First-principles data

crystal	symmetry	theory	remark	ΔE<sub>mix</sub> vs. P6/mmm Ti and P6/mmm Ta [meV/atom]
Ta<sub>5</sub>Ti	P-6m2, #187	vdW-DF2	doubtful: it includes the strain energy of another functional's geometry	-1.426